Simulation summary

With GGA-PBEsol, we obtain for the (11-20) surface of WMoAl2N4 in P3m1 (4.5 Å film) a conduction band minimum below the vacuum level of 3.60 eV.

Calculations on the (001) surface of Hf2C in Fd-3m (13.8 Å film) with r2SCAN+SOC yield an electronic DOS in a window of about ±0.2 eV centered on the Fermi energy of 0.423 states/eV per atom.

With HSE06+D3(BJ), we obtain for HfSe3Te3Zr2 in Cm (remark: doubtful: it includes the strain energy of another functional's geometry) an E_f of -1.25 eV atom⁻¹.

Calculations on the (110) surface of LaYRhCu in F-43m (12.3 Å film) with r2SCAN+SOC yield a surface energy γ of 0.93 J/m^2.

Calculations on CoZnZr in P-62m with GGA-PBEsol yield an elastic stiffness coefficient c33 of 166.9 GPa, an elastic stiffness coefficient c44 of 75.58 GPa, a VRH Poisson's ratio of 0.380, an isotropic aggregate V_P of 5.066 km/s, a transverse sound velocity v_t of the polycrystalline aggregate of 2.229 km/s and a Debye temperature from elastic constants of 304.8 K.

With GGA-PBEsol, we obtain for N3OZr4 in Cmmm a transverse sound velocity v_t of the polycrystalline aggregate of 4.259 km/s and a Debye temperature from elastic constants of 619.5 K.

With HSE, we obtain for a neutral aluminum-on-indium antisite (AlIn) (site 1 of 2) in AlGa2InP4 in Amm2 (32-atom supercell, elemental reference states) (remark: doubtful: it includes the strain energy of another functional's geometry) a formation energy of -0.90 eV.

With GGA-PBEsol, we obtain for AsGa3In3NP4 in P1 (remark: doubtful: the gap is so narrow that the bands may be inverted) an electron effective mass m* of 0.04 mₑ.

With r²SCAN, we obtain for LiNa3O4 in Amm2 a calculated bandgap of 3.11 eV.

With evGW0@PBEsol, we obtain for tin at the silicon position (SnSi) in wurtz-stannite Cu2HgS4Si (1/4 substitution) a calculated largest gap near E_F of 0.840 eV and a calculated occupied-unoccupied gap of 0.840 eV.

With OFR2, we obtain for a neutral magnesium-site vacancy (VMg) in AuMgSb in I-4m2 (biaxially strained by -2% in the (001) plane, cell of 24 atoms) an electronic DOS in a window of about ±0.4 eV centered on the Fermi energy of 0.171 states/eV per atom.

Calculations on As substituting for Si (site 13 of 13) in Ge2Si13C in Cm (1 in 39) with GGA-PBEsol yield an electronic DOS in a window of about ±0.4 eV centered on the Fermi energy of 0.085 states/eV per atom.